Simulation summary

Task: estimate the HSE06 result for a Ti dopant on a Hf site neighboring an Al dopant on a Hf site in ferroelectric orthorhombic hafnium dioxide (charge 0, spin 1/2, about C1 symmetry, nucleus: Hf with 7 O at 2.06 to 2.32 Å, 3.54 Å from the atom with the most spin) (remark: a lower, rearranged state exists; the electron may be partly the host's own; the isotropic part lacks core polarization).
Answer: isotropic hyperfine coupling constant of ¹⁷⁷Hf -4.43 MHz and ¹⁷⁷Hf anisotropic hyperfine parameter b (A∥ = a + 2b) 0.28 MHz

Task: estimate the DD-PBE0 on HSE06 geometries result for C on O's site next to F on O's site in HfZrO4 (Pc) (polar orthorhombic phase, Hf and Zr in alternate (001) planes, charge 0, spin 1/2, on the O site with 1 Hf and 2 Zr at a mean 2.11 Å and the O site with 2 Hf and 2 Zr at a mean 2.19 Å, about C1 symmetry, nucleus: Hf with 6 O at 2.07 to 2.31 Å and 1 C at 2.26 Å, 2.26 Å from the atom with the most spin) (remark: this charge is never the stable one; the isotropic part lacks core polarization).
Answer: isotropic hyperfine coupling constant of ¹⁷⁷Hf 79.6 MHz and ¹⁷⁷Hf anisotropic hyperfine parameter b (A∥ = a + 2b) 12.8 MHz

Q: What does PBEsol on HSE06 geometries give for a Ti dopant on a Hf site neighboring a N dopant on an O site in zircon-type hafnium orthosilicate (charge 0, spin 1/2, about Cs symmetry, nucleus: Hf with 7 O at 2.10 to 2.28 Å and 1 N at 2.31 Å, 2.31 Å from the atom with the most spin) (remark: the isotropic part lacks core polarization)?
A: The isotropic hyperfine coupling constant of ¹⁷⁷Hf is -14.1 MHz and the ¹⁷⁷Hf anisotropic hyperfine parameter b (A∥ = a + 2b) is -0.47 MHz.

Q: What does HSE06 give for a N vacancy neighboring a Hf dopant on an Al site in w-aluminium nitride (charge 0, spin 1, about Cs symmetry, nucleus: Hf with 4 N at 2.07 to 2.90 Å, part of the defect and with the most spin) (remark: hardly checked against measurements for such a metal; the orbital term is left out, and may be large; the isotropic part lacks core polarization)?
A: The isotropic hyperfine coupling constant of ¹⁷⁷Hf is 22.0 MHz and the ¹⁷⁷Hf anisotropic hyperfine parameter b (A∥ = a + 2b) is 7.46 MHz.

Task: estimate the DD-PBE0 on HSE06 geometries result for a Hf dopant on an Y site neighboring a Ca dopant on an Y site in cubic yttrium(III) oxide (charge -1, spin 1/2, on the Y site with 6 O at a mean 2.28 Å and the Y site with 6 O at a mean 2.28 Å, about C1 symmetry, nucleus: Hf with 6 O at 2.06 to 2.20 Å, part of the defect, 3.53 Å from the atom with the most spin) (remark: hardly checked against measurements for such a metal; the isotropic part lacks core polarization).
Answer: isotropic hyperfine coupling constant of ¹⁷⁷Hf 9.84 MHz and ¹⁷⁷Hf anisotropic hyperfine parameter b (A∥ = a + 2b) 0.14 MHz

Q: What does HSE06 give for a Hf dopant on a La site neighboring a Hf dopant on a La site in hexagonal lanthanum(III) oxide (P-3m1, #164) (charge -1, spin 1/2, about C1 symmetry, nucleus: Hf with 5 O at 2.05 to 2.16 Å, part of the defect, 7.63 Å from the atom with the most spin) (remark: this charge is never the stable one; the cell is far too small for this state; the isotropic part lacks core polarization)?
A: The isotropic hyperfine coupling constant of ¹⁷⁷Hf is 4.32 MHz and the ¹⁷⁷Hf anisotropic hyperfine parameter b (A∥ = a + 2b) is 0.05 MHz.